First-principles data

At the DFT (LDA) level, As substituting for S in SiSSe in C2/m (25% As) shows a net spin magnetization integrated over the cell of 1 Bohr magnetons and a maximum local spin moment of 0.725 Bohr magnetons.

According to DFT-PBEsol, the point defect Pt_Fe in R-phase BiFeO₃ (1 out of 8) has a net spin magnetization integrated over the cell of 4 Bohr magnetons and a maximum local spin moment of 3.532 Bohr magnetons.

At the DFT-r2SCAN level, the point defect Pt_Ga in wolframite-type GaTaO₄ (doped with 25% platinum) shows a net spin magnetization integrated over the cell of 1 Bohr magnetons and a maximum local spin moment of 0.549 Bohr magnetons.

At the DFT-r2SCAN level, the point defect K_Ca in powellite (CaMoO₄) (1 out of 4) shows a net spin magnetization integrated over the cell of 1 Bohr magnetons and a maximum local spin moment of 0.132 Bohr magnetons.